Simulation summary

Task: estimate the r²SCAN+rVV10 result for initially bare GaN(10-10), after replacing 2 N by 3 O at 1.0 places per nm² (0.99 nm² surface cell) (remark: from a provisional projection).
Answer: mean O-Ga ICOHP (added O bonded to 3 Ga) -5.50 eV and mean O-Ga bond order ICOBI (added O bonded to 3 Ga) 0.58